HSE06-D3(BJ)//r2SCAN+rVV10 gives the reaction Al* + 3 F* + 2 CH3SH(g) → AlF(SCH3)2(g) + 2 HF(g) at the added Al atom (originally bonded to 5 F) on AlF$_{3}$/α-AlF$_{3}$(01-12) with one AlF$_{3}$ unit added (A = 1.92 nm² per surface cell) (remark: r2SCAN+rVV10 missed its lab check on which materials etch) an overall reaction energy per atom removed of 4.49 eV.

r2SCAN+rVV10 predicts that the reaction Al* + 3 F* + 2 H2O(g) → Al vacancy + AlF(OH)2(g) + 2 HF(g) at a top Al atom (originally bonded to 3 O and 3 F) on fluorinated α-Al$_{2}$O$_{3}$(0001) with 15.3 F/nm² (A = 1.37 nm² per surface cell) (remark: this method missed its lab check on which materials etch) has an overall reaction energy per atom removed of 5.79 eV.

RPBE//r2SCAN+rVV10 predicts that the etch reaction HfF4(s) + 4 Hacac(g) → Hf(acac)4(g) + 4 HF(g) of HfF$_{4}$ bulk phase (C2/c) (remark: only r2SCAN+rVV10 has a lab check's verdict) has an overall reaction energy per atom removed of 2.37 eV.